Formula  Symmetry  System  Functional  Remark  Result
cubic Ag2O  Pn-3m  -1.6% biaxial strain in the (110) plane  MACE-MPA-0+D3(BJ) (machine-learned potential)  -  lowest optical phonon at the zone centre (negative if imaginary) 25.00 cm⁻¹
orthorhombic Ba2 O6 Sn1 Ti1  #25  +1% biaxial strain in the (001) plane  rigid-ion Morse (force field)  doubtful  energy relative to the unstrained cell 2.137 meV/atom; mean in-plane stress, positive in tension 2.498 GPa
Heusler LiAg2In  -  +2% uniaxial strain along [111], other dimensions held  SCAN  -  calculated band gap 0.0 eV
monoclinic Ge2 N4 Si1  #9  +3.6% shear strain between [100] and [010]  PBE  -  energy relative to the unstrained cell 7.157 meV/atom; shear stress 5.795 GPa
hexagonal Fe2 Ni1 Y1 Zn2  #191  -  PBE  -  volume 15 Å³/atom
orthorhombic Hf1 Se4 Ti1  #65  at 6 GPa  rSCAN  -  calculated band gap 0.0 eV
Hf2TiO6  P-3m1  -  r2SCAN  -  hole mass (harmonic mean over directions) 0.700 m_e
rhombohedral Al1 In3 P1 Sb3  #160  on the lattice of AlIn3AsSb3  PBEsol  -  elastic constant C44 19.27 GPa; Poisson's ratio (Hill average) 0.271; longitudinal speed of sound in a polycrystal 3.824 km/s; transverse speed of sound in a polycrystal 2.145 km/s; elastic Debye temperature 225.1 K
cubic Ga1 Li1 Lu4 S8  #216  -  PBEsol  -  mean electron effective mass 0.25 m_e
trigonal Mo2 Nb1 S8 W1  #156  +0.75% uniaxial strain along [1-100]  rev-vdW-DF2  doubtful  density of states within about 0.4 eV of the Fermi level 0.186 states/eV per atom
CoAg  R-3m  -  LDA  -  volume 13 Å³/atom
monoclinic Mo1 Nb1 S3  #11  -  SCAN  -  volume 17 Å³/atom